DFT results

* Cu2GeSeTe2 [Cm]: HSE12s D(E) averaged from about 0.4 eV below to about 0.4 eV above EF 0.168 states/eV per atom
* Co5Ir [#189], manganese replacing cobalt (next to 9 Co and 3 Ir), site fraction 1/30: r2SCAN D(E) averaged from about 0.4 eV below to about 0.4 eV above EF 0.838 states/eV per atom, degree of spin polarisation around EF -60.56 %, net magnetic moment of the simulation cell (spin only) 60.47 Bohr magnetons, largest single-site spin moment (m_max) 3.461 Bohr magnetons
* CoRhSi2Sr [#119], neutral rhodium on the cobalt site, simulation box of 25 atoms: r2SCAN D(E) averaged from about 0.4 eV below to about 0.4 eV above EF 0.361 states/eV per atom
* Ag2CuInS4 [#82], neutral silver-site vacancy (site 2 of 2), simulation box of 32 atoms: r2SCAN+SOC D(E) averaged from about 0.4 eV below to about 0.4 eV above EF 0.691 states/eV per atom
* Au5Ga2Ge2 [C2/m], Si substituting for Ga, 1 in 6: r2SCAN D(E) averaged from about 0.4 eV below to about 0.4 eV above EF 0.350 states/eV per atom
* SeTe7TiZr3 [#156]: r2SCAN+D3(BJ) (remark: doubtful: the k-mesh, or the interpolation on it, may be too coarse) D(E) averaged from about 0.4 eV below to about 0.4 eV above EF 0.372 states/eV per atom
* GaHf3Ru2 [#123]: r2SCAN+SOC D(E) averaged from about 0.4 eV below to about 0.4 eV above EF 0.582 states/eV per atom
* Fe3Ir [#123]: r2SCAN+rVV10 D(E) averaged from about 0.4 eV below to about 0.4 eV above EF 0.449 states/eV per atom, degree of spin polarisation around EF -27.09 %, largest single-site spin moment (m_max) 3.066 Bohr magnetons
* In5S8 [#119], neutral sulfur-site vacancy (4-fold site), simulation box of 26 atoms: HSE06 D(E) averaged from about 0.4 eV below to about 0.4 eV above EF 0.015 states/eV per atom
* CaY2Cu [P4/mmm], neutral Cu vacancy, 32-atom cell: HSE06 D(E) averaged from about 0.4 eV below to about 0.4 eV above EF 0.807 states/eV per atom
* Ag2Cu [P3m1], Zn substituting for Ag (site 3 of 6), 1 in 24: HSE06 D(E) averaged from about 0.4 eV below to about 0.4 eV above EF 0.227 states/eV per atom
* Al2RhTa [#123], hafnium replacing tantalum, site fraction 1/8: vdW-DF2 D(E) averaged from about 0.4 eV below to about 0.4 eV above EF 0.340 states/eV per atom
* L10 AuCu [P4/mmm]: HSE12 D(E) averaged from about 0.4 eV below to about 0.4 eV above EF 0.222 states/eV per atom
* Ni9Sc2V [#123], chromium replacing vanadium, site fraction 1/4: GAM D(E) averaged from about 0.4 eV below to about 0.4 eV above EF 0.736 states/eV per atom
* As4La2Rh3V [#21], antimony replacing arsenic (site 2 of 3), site fraction 1/12: r2SCAN D(E) averaged from about 0.4 eV below to about 0.4 eV above EF 0.466 states/eV per atom, degree of spin polarisation around EF 9.11 %, net magnetic moment of the simulation cell (spin only) 6.738 Bohr magnetons, largest single-site spin moment (m_max) 2.244 Bohr magnetons
* K2ScRuO6 [Fm-3m], neutral Sc-on-Ru antisite, 40-atom cell: HSE06 D(E) averaged from about 0.4 eV below to about 0.4 eV above EF 0.387 states/eV per atom
* C4Nb2Ti3 [#12], silicon replacing carbon (next to 1 Nb and 5 Ti), site fraction 1/12: PBEsol D(E) averaged from about 0.4 eV below to about 0.4 eV above EF 0.372 states/eV per atom
* AgIn3La3Rh2 [#157], neutral lanthanum on the indium site, simulation box of 27 atoms: r2SCAN D(E) averaged from about 0.4 eV below to about 0.4 eV above EF 0.616 states/eV per atom
* Nb5Pt4Cu [P4/mmm], neutral Pt-on-Cu antisite, 40-atom cell: r2SCAN+SOC D(E) averaged from about 0.4 eV below to about 0.4 eV above EF 0.663 states/eV per atom
* PuSb [Fm-3m]: PBEsol D(E) averaged from about 0.4 eV below to about 0.4 eV above EF 3.591 states/eV per atom, degree of spin polarisation around EF 94.47 %, highest Gamma-point phonon wavenumber of the calculated cell 143.7 1/cm, largest single-site spin moment (m_max) 4.845 Bohr magnetons [expt.: ordered moment = 0.63 μB (for Pu)]
* Zr6PtPd [Pm-3], Hf substituting for Zr, 1 in 24: r2SCAN+SOC D(E) averaged from about 0.4 eV below to about 0.4 eV above EF 1.051 states/eV per atom
* Ge2Hf3 [#127], bismuth replacing hafnium (4-fold site), site fraction 1/18: HSE06 D(E) averaged from about 0.4 eV below to about 0.4 eV above EF 0.428 states/eV per atom
* AuSiY [#194], tin replacing silicon, site fraction 1/8: r2SCAN D(E) averaged from about 0.4 eV below to about 0.4 eV above EF 0.397 states/eV per atom
* Ge6Ir7Ti4 [#229], neutral germanium on the titanium site, simulation box of 34 atoms: r2SCAN+D3(BJ) (remark: doubtful: the average over energy may be far from the value at the Fermi level itself, and can even change the other way) D(E) averaged from about 0.4 eV below to about 0.4 eV above EF 0.469 states/eV per atom
* Sc4GeSe3 [I4/mmm], neutral Sc interstitial, 32-atom cell: r2SCAN+D3(BJ) D(E) averaged from about 0.4 eV below to about 0.4 eV above EF 0.444 states/eV per atom
* L21 Au2InZr, platinum replacing gold, site fraction 1/16: SCAN+rVV10 D(E) averaged from about 0.4 eV below to about 0.4 eV above EF 0.287 states/eV per atom
* AlCTi2 MAX phase [#194], scandium replacing titanium, with 25% scandium: r2SCAN+D3(BJ)-ATM D(E) averaged from about 0.4 eV below to about 0.4 eV above EF 0.451 states/eV per atom
* AgGe2Y2 [#127]: BEEF-vdW D(E) averaged from about 0.4 eV below to about 0.4 eV above EF 0.463 states/eV per atom
* N4TaW3 [#187]: r2SCAN+rVV10 D(E) averaged from about 0.4 eV below to about 0.4 eV above EF 0.421 states/eV per atom
* Au7CuIn2Sb2 [#69]: LDA D(E) averaged from about 0.4 eV below to about 0.4 eV above EF 0.380 states/eV per atom
* HfInPd2 [#123], aluminum replacing indium, at a (001) biaxial strain of +1.6% (ordered structure's axes), site fraction 1/8: r2SCAN D(E) averaged from about 0.4 eV below to about 0.4 eV above EF 0.473 states/eV per atom
* HfZrTiPtAu2Al3 [Pm]: LAK D(E) averaged from about 0.4 eV below to about 0.4 eV above EF 0.387 states/eV per atom